At the transition-state theory on HSE06-D3(BJ)//r²SCAN+rVV10 level, the reaction Ge2H6 → GeH2(GeH3)* + H* (opening one of the surface's Si-O bonds) on dried amorphous SiO2 surface exposing strained Si sites (free OH density 1.4 nm⁻²) (1.45 nm² cell, gas at 10 Pa) (remark: r2SCAN+rVV10 missed its lab check on sticking probabilities; one patch of a glass that a learned potential made; the product can fall back, so it assumes a further step that takes 1 s; the slab has a lower form) shows a log10 of the net rate per site in s⁻¹, ignoring competing reactions (150 °C) of -1.7, a log10 of the net rate per site in s⁻¹, ignoring competing reactions (250 °C) of -2.3, a log10 of the net rate per site in s⁻¹, ignoring competing reactions (350 °C) of -3.9 and a log10 of the net rate per site in s⁻¹, ignoring competing reactions (450 °C) of -5.1.